First-principles data

At the ωB97M-V//ωB97X-D3(BJ) level, the gas-phase dissociative electron attachment e⁻ + Ga(CH2SiMe3)Cl2 → GaCl2⁻ + CH2SiMe3 (remark: not checked against measurements) shows a thermochemical threshold at 0 K of 0.18 eV.

At the ωB97M-V//ωB97X-D3(BJ) level, the gas-phase dissociative electron attachment e⁻ + SiH3(CH2SiMe3) → SiH2(CH2SiMe3) + H⁻ (remark: not checked against measurements) shows a thermochemical threshold at 0 K of 3.16 eV.

According to B2GP-PLYP-D3(BJ)//ωB97X-D3(BJ), the gas-phase electron-impact dissociative ionization ScCl₃ + e⁻ → Cl⁺ + ScCl₂ + 2e⁻ (remark: not checked against measurements) has a thermochemical threshold at 0 K of 18.19 eV.

According to ωB97M-V//ωB97X-D3(BJ), the gas-phase dissociative ionization e⁻ + In(NEtMe)3 → In(NEtMe)2⁺ + NEtMe + 2 e⁻ (remark: not checked against measurements) has a thermochemical threshold at 0 K of 8.38 eV.

At the ωB97M-V//ωB97X-D3(BJ) level, the gas-phase ion-pair formation e⁻ + i-C3F7 → CF3CF⁻ + CF3⁺ + e⁻ (parent molecule: heptafluoroisopropyl radical) (remark: not checked against measurements) shows a thermochemical threshold at 0 K of 10.84 eV.

At the CCSD(T)//ωB97X-D3(BJ) level, the gas-phase dissociative electron attachment e⁻ + GeMeCl → GeCl + CH3⁻ (remark: not checked against measurements) shows a thermochemical threshold at 0 K of 2.66 eV.

At the B2GP-PLYP-D3(BJ)//ωB97X-D3(BJ) level, the fragmentation of an isolated Ni(C₂H₄)(CO)₃ molecule into Ni(C₂H₄)(CO)₂⁻ and CO upon electron attachment (remark: not checked against measurements; the double hybrid and the other functionals disagree) shows a thermochemical threshold at 0 K of 1.15 eV.

At the PBE0-D3(BJ)//ωB97X-D3(BJ) level, SiO⁻ formation by electron attachment to gas-phase SiOF with loss of a neutral fluorine atom (remark: not checked against measurements) shows a thermochemical threshold at 0 K of 3.41 eV.